Within r2SCAN+SOC, V₂GaB (#194) is found to have an E_f of -0.41 eV atom⁻¹.

Hf₂S₂TeSe (#26) was studied in vdW-DF-C09 (remark: doubtful: it includes the strain energy of another functional's geometry), where its E_f equals -1.45 eV atom⁻¹.

Within HSE, LaAuTe₂ (#58) is found to have an E_f of -1.16 eV atom⁻¹.

AgPS (#62) was studied in rSCAN (remark: doubtful: it includes the strain energy of another functional's geometry), where its E_f equals -0.17 eV atom⁻¹.

TaNiSi₂ (#63) was studied in GGA-PBEsol (remark: doubtful: it relaxed to a cell whose proportions differ from the given one's by over 8%), where its E_f equals -0.39 eV atom⁻¹.

Within HSE, ScTiNO₂ (#74) is found to have an E_f of -2.67 eV atom⁻¹.

ZrHfN2 (P3m1) was studied in r²SCAN, where its E_f equals -2.00 eV atom⁻¹.

Within r2SCAN+D4, Ca₃MgZn₂N₂Sb₂ (#6) (remark: doubtful: it includes the strain energy of another functional's geometry) is found to have an E_f of -0.78 eV atom⁻¹.

Within PET-OMat-S (machine-learned potential), GdHfN2 (R-3m) is found to have an E_f of -1.80 eV atom⁻¹.

Within HSE, Zr₃TaSn₂ (#164) (remark: doubtful: it includes the strain energy of another functional's geometry) is found to have an E_f of -0.40 eV atom⁻¹.

Sc₄GeAsTe₂ (#10) was studied in r2SCAN+rVV10, where its E_f equals -1.40 eV atom⁻¹.

Within GGA-PBEsol, AlGaSnBi₂ (#129) is found to have an E_f of 0.13 eV atom⁻¹.